DFT results

Compound & Case & Functional & Remark & Result \\
\hline
adsorbed HBr on β-Si3N4(0001) with surface Si–H and NH densities of 6.0 and 6.0 nm⁻² & coverage 0.67 × 10¹⁴ cm⁻², molecular state & r²SCAN+rVV10 & at best metastable, as a reacted form is lower in r2SCAN+rVV10 & adsorption-induced deformation energy of the surface 0.04 eV; deformation energy of the adsorbate 0.06 eV; adsorbate-slab interaction energy, excluding deformation energies -0.45 eV; change in nonlocal dispersion energy on adsorption -0.11 eV; ZPE change on adsorption 0.04 eV; highest harmonic vibrational frequency of the adsorbate 1846 cm⁻¹ \\
RuCp2 adsorbed on α-quartz SiO2(10-10) with 7.6 vicinal silanols per nm² & coverage 0.76 per nm², intact & r²SCAN+rVV10 & - & adsorption-induced deformation energy of the surface 0.19 eV; deformation energy of the adsorbate 0.07 eV; adsorbate-slab interaction energy, excluding deformation energies -0.88 eV; change in nonlocal dispersion energy on adsorption -0.40 eV \\
AsH3/a-HfO2 (6.7 F nm⁻²) & coverage 0.84 × 10¹⁴ cm⁻², molecular state & r²SCAN+rVV10 & one small patch, and a learned potential made the glass; the surface is metastable, as it has a lower form; a bond of the surface opens & adsorption-induced deformation energy of the surface 0.17 eV; deformation energy of the adsorbate 0.07 eV; adsorbate-slab interaction energy, excluding deformation energies -0.96 eV; change in nonlocal dispersion energy on adsorption -0.16 eV; ZPE change on adsorption 0.07 eV; highest harmonic vibrational frequency of the adsorbate 2290 cm⁻¹ \\